Computed values

HSE06 gives a Hf-on-Si substitution (HfSi) in β-SiC a distance from the Hf atom to its nearest neighbour, C (charge 0) of 2.09 Å and a displacement of the Hf atom from the lattice site (charge 0) of 0.01 Å.